1. MgO (Fm-3m), Tc on Mg's site, net spin 3 μB at charge +2 and 2 μB at charge +1: DD-r2SCAN (+/2+) CTL above the VBM 4.00 eV, (+/2+) CTL below the CBM 4.63 eV
2. Ta-site Pd in amorphous Ir₄₅Ta₅₅, averaged over sites: RPBE on r2SCAN geometries (remark: the same calculation in r2SCAN missed its lab check; a learned potential made the glass; only 1 site gave a value; sites were chosen for an easy hop of the host's atom) vacancy-assisted diffusion activation energy measured from the Ta self-diffusion value (difference of migration barriers, less the binding to the vacancy) -0.12 eV
3. Ir(Me-amd)(CO)2 adsorbed on Ir(111) precovered with 7.4 O per nm², 1.61 nm² cell, Me-amd: N,N'-dimethylacetamidinate: RPBE//rev-vdW-DF2 (remark: the same calculation in rev-vdW-DF2 missed its lab check on clean surfaces) E_ads (negative if bound) 0.68 eV, coverage-induced change in adsorption energy from the clean surface (positive if weaker) 2.14 eV
4. acac loss from adsorbed Rh(C₂H₄)(acac), giving Rh(C₂H₄)* + acac*, on Rh(100), acac: acetylacetonate: harmonic transition-state theory on optB88-vdW//rev-vdW-DF2 (remark: the same calculation in rev-vdW-DF2 missed its lab check on barriers) base-10 logarithm of the forward reaction rate constant in s⁻¹ at 200 °C 8.3, base-10 logarithm of the forward reaction rate constant in s⁻¹ at 300 °C 9.1, base-10 logarithm of the forward reaction rate constant in s⁻¹ at 400 °C 9.7, base-10 logarithm of the per-site reverse rate constant in s⁻¹ at 300 °C and unit coverages 9.9
5. Sc-substituted polar orthorhombic HfO₂ with Sc on 12.5% of cation sites and 3.12% of the O sites vacant to compensate it, (001) film with εxx = εyy = 0% in the film plane, one quasirandom Hf₂₈Sc₄O₆₂ supercell, monodomain, index 1 for the long axis, index 3 for the polarization direction relative to fluorite: r2SCAN meta-GGA (remark: not checked against measurements) clamped-film piezoelectric coefficient d33,f along the film normal -2.13 pm/V
6. m-HfO₂, complex formed by an indium-for-hafnium substitution and a zirconium-for-hafnium substitution, charge +1, spin 1, about C1 symmetry, nucleus: O with 3 Hf at 2.10 to 2.15 Å and 1 O at 2.32 Å, 5.05 Å from the atom with the most spin: PBEsol on HSE06 geometries ¹⁷O A_iso -15.4 MHz, A_dip(¹⁷O) (A∥ = A_iso + 2A_dip) -24.0 MHz, oxygen-17 quadrupole coupling constant (QCC) -4.57 MHz, net spin within the atom's Voronoi cell 0.312 electrons
7. a-In-Zn-O (cation ratio In:Zn = 1:2), O atom (bonded to 1 In and 3 Zn at 1.95 to 2.51 Å), quenched, defect-free, sample ID 6: r2SCAN with semicore states (remark: such values missed their lab check; a learned potential made the glass) NQCC C_Q for ¹⁷O 4.69 MHz
8. reaction Ni(iPr-dad)2(g) + 2 H2(g) + 2 SiH4(g) → NiSi2(s) + 8 C2H4(g) + 4 NH3(g), iPr-dad: 1,4-diisopropyl-1,4-diazabutadiene: rev-vdW-DF2 (remark: this method missed its lab check, putting depositions too far uphill) reaction energy from total electronic energies 1.65 eV, reaction Gibbs energy at 200 °C with all gaseous species at partial pressures of 1 bar -3.91 eV, reaction Gibbs energy at 300 °C with all gaseous species at partial pressures of 1 bar -5.13 eV, reaction Gibbs energy at 400 °C with all gaseous species at partial pressures of 1 bar -6.32 eV
9. GaAl₃P₄ (P-43m, No. 215), palladium-for-aluminum substitution, chemically ordered alloy: DD-RSH-CAM (remark: less sure for a partly filled d or f shell) (0/+) CTL above the VBM 0.52 eV, (0/+) CTL below the CBM 1.94 eV, (-/0) CTL above the VBM 1.14 eV, (-/0) CTL below the CBM 1.33 eV, (2-/-) CTL above the VBM 1.96 eV, (2-/-) CTL below the CBM 0.50 eV
10. [WO₃(C₃H₄O₃)]²⁻ dianion in the aqueous phase, distorted trigonal bipyramidal, singlet, ligand bound by 1 alcohol O and 1 carboxyl O; ligand, in any protonation state: L-lactate: B3LYP-D4/C-PCM with no outer waters largest harmonic wavenumber 3131 cm^-1
11. (0001) surface of β-Si₃N₄ covered with NH₂ (6.0 nm⁻²) and NH (6.0 nm⁻²), reaction N-SiH2(NHtBu)* + NH2 → N-SiH(NHtBu)* + NH3 (hydrogen abstraction by a radical; following N-H* + SiH2(NHtBu)2 → N-SiH2(NHtBu)* + tBuNH2; the grafted Si is bonded to one NH of the surface), A_cell = 1.50 nm²: HSE06-D3(BJ)//r2SCAN+rVV10 with a CCSD(T) cluster correction (remark: not checked against measurements; no other adsorption site was searched) adsorption energy E_ads of the reactant (negative = exothermic) -0.22 eV
12. α-cristobalite SiO₂(101) with a single-silanol density of 4.9 nm⁻², reaction Ga-O-H* + ZnEt2 → Ga-O-ZnEt* + C2H6 (next cycle's ligand exchange; following O-H* + GaMe3 → O-GaMe2* + CH4 and then O-GaMe2* + H2O → O-GaMe(OH)* + CH4 and then O-GaMe(OH)* + H2O → O-Ga(OH)2* + CH4; the grafted Ga is bonded to one O and one OH of the surface), A_cell = 1.63 nm²: transition-state theory on HSE06-D3(BJ)//r2SCAN+rVV10 (remark: r2SCAN+rVV10 missed its lab check on barriers; the starting surface has a lower form) log_10 k(300 °C) for barrier crossing by the adsorbed reactant (k in s⁻¹) 5.4, log_10 k(400 °C) for barrier crossing by the adsorbed reactant (k in s⁻¹) 6.5
13. low-density a-InGaZnO₄ model with ρ = 5.53 g·cm⁻³, O atom (neighbours Ga at 1.83 Å (which has 4 O), Zn at 1.88 Å (4 O), Zn at 1.90 Å (5 O)), defect-free quenched configuration #4, spectral broadening 1 eV, measured ZnO peak used as the energy calibration standard: r2SCAN with a full core hole (remark: such values missed their lab check; a learned potential made the glass) leading-edge position of the O K-edge XAS at σ_abs = 0.25 Mb 532.27 eV, intensity-weighted mean energy of the O K-edge absorption (528–548 eV) 538.95 eV, O K-edge XAS peak position (1st of 3 peaks) 535.2 eV, photon energy of O K-edge absorption peak 2 of 3 543.5 eV, photon energy at the 3rd of 3 O K-edge absorption maxima 546.0 eV
14. SiH3Cl adsorbed on Si-terminated tetragonal MoSi2(112) precovered with 9.7 CO per nm², 1.24 nm² cell: rev-vdW-DF2 (remark: the surface itself rearranges; the layer rearranges into a lower form than its reference; an adsorbed state may be short-lived; the layer has a lower arrangement that the search missed; may include a further rebuilding of the surface) adsorbate net charge from Bader charge analysis 0.05 e, Δφ on adsorption -0.57 eV, highest-frequency harmonic mode of the adsorbate 2226 cm^-1
15. a-ZnSnO₃, reaction Sn-O + H2O → Sn-OH + H-O of one molecule with one Sn-O bond, at one 2.29 Å bond picked for a low product, with the attacked Sn bonded to 6 O, and the leaving O to 2 Zn and 2 Sn at angles of 97°, 102° and 133° to the bond, in the product: r2SCAN+rVV10 (remark: a learned potential made the glass; other bonds change too; the attacked bond doesn't fully break) separation between the Sn under attack and the departing O 2.26 angstrom, Sn–O_mol distance at the attacked Sn 2.15 angstrom, distance of the transferred hydrogen atom from the molecule's oxygen atom 3.22 angstrom, interatomic distance between the departing O and the migrating H 1.07 angstrom
16. 4H-SiC (P63mc), Cl on C's site next to interstitial C, on the hexagonal site of C, net spin 0 μB at charge +1 and 1 μB at charge 0, in a metastable form at charge +1: HSE06 hybrid DFT (remark: it has rearranged away from the named sites; from an extrapolated curve; such barriers missed their lab check, and real ones can be far lower) electron capture barrier Eb (classical, CCD, initial charge state q = +1) 0.07 eV